Computed values

BEEF-vdW on rev-vdW-DF2 geometries run on bare Ir(111), ordered monolayer of the phosphonic acid C6H6F9O3P (R-PO(OH)2 → RPO3H* + ½ H2, R = 1H,1H,2H,2H-perfluorohexyl), 3.14 molecules per nm², 2 per cell (remark: this kind of calculation missed its lab check; such changes were mostly too negative) finished: change in work function on coating = -0.18 eV
BEEF-vdW on rev-vdW-DF2 geometries run on bare (-111)-oriented monoclinic ZrO2 surface, ordered monolayer of the phosphonic acid C7H9O3P (R-PO(OH)2 → RPO3H* + H*, R = benzyl, H* on a surface anion), areal density 4.51 nm⁻², 2-molecule supercell (remark: this kind of calculation missed its lab check; such changes were mostly too negative; a proton has passed between the heads, so the equation gives their average form) finished: change in work function on coating (the step in the vacuum level, with no band bending) = -0.73 eV
r2SCAN+rVV10 on rev-vdW-DF2 geometries run on bare Ni(111), ordered monolayer of the alkyne C14H26 (R-C≡CH → RCC* + ½ H2, R = dodecyl), 3.85 molecules per nm², 1 per cell (remark: this kind of calculation missed its lab check; such changes were mostly too negative) finished: change in work function on coating = -1.24 eV
r2SCAN+rVV10 on rev-vdW-DF2 geometries run on wurtzite ZnO, clean (10-10) surface, ordered monolayer of the amine C6H7N (R-NH2 → RNH2*, R = phenyl), areal density 2.39 nm⁻², 2-molecule supercell (remark: this kind of calculation missed its lab check; such changes were mostly too negative) finished: change in work function on coating (the step in the vacuum level, with no band bending) = -1.56 eV
r2SCAN+rVV10 on rev-vdW-DF2 geometries run on bare Au(111) surface, ordered monolayer of the phosphonic acid C11H25O3P (R-PO(OH)2 → RPO3H* + ½ H2, R = undecyl), areal density 4.58 nm⁻², 1-molecule supercell (remark: this kind of calculation missed its lab check; such changes were mostly too negative; without the herringbone reconstruction) finished: change in work function on coating = -0.96 eV
optB88-vdW on rev-vdW-DF2 geometries run on bare rutile TiO2(110), ordered monolayer of the thiol C7H8S (R-SH → RS* + H*, R = benzyl, H* on a surface anion), 3.49 molecules per nm², 2 per cell (remark: this kind of calculation missed its lab check; sensitive to the slab's thickness; such changes were mostly too negative; protons moved, so the layer isn't quite the equation's product) finished: change in work function on coating (the step in the vacuum level, with no band bending) = -1.22 eV